Li$_2$PbNAs [P4/mmm] (+0.5% biaxial strain parallel to (001)) was studied in MACE-MPA-0 (machine-learned potential), where its E$_{strain}$ equals 0.387 meV atom⁻¹ and its average in-plane normal stress (+ tensile, − compressive) equals 0.749 GPa.
Within MACE-MPA-0 (machine-learned potential), Mg$_2$ZnO$_3$ [P-6m2] (-1.2% strain applied along the [1-100] axis) is found to have an E$_{strain}$ of 0.405 meV atom⁻¹ and a uniaxial stress (+ tensile, − compressive) of -0.928 GPa.
Within PET-OMAD-S (machine-learned potential), ZrNb3Mo2N6 [P3m1] (+2.4% biaxial strain in the (0001) plane) is found to have an E$_{strain}$ of 19.77 meV atom⁻¹ and an average in-plane normal stress (+ tensile, − compressive) of 11.89 GPa.
Within PBEsol, zinc silicon nitride (ZnSiN$_2$) [R3m] (+2.4% biaxial strain parallel to (0001), zero out-of-plane strain) is found to have an E$_{strain}$ of 16.09 meV atom⁻¹ and an average in-plane normal stress (+ tensile, − compressive) of 9.958 GPa.